Calculated properties

| compound | method | Ta-N bond length in the transition state (breaking bond) [angstrom] | magnitude of the TS imaginary frequency with the slab atoms held fixed [cm^-1] | Bader charge on the adsorbate in the transition state (net) [e] | zero-point energy correction to the forward activation energy [eV] |
|---|---|---|---|---|---|
| the reaction Ta(NH3)Cl* → TaCl* + NH3* on N-terminated ε-TaN(10-11) | rev-vdW-DF2 | 3.17 | 39 | 0.68 | -0.02 |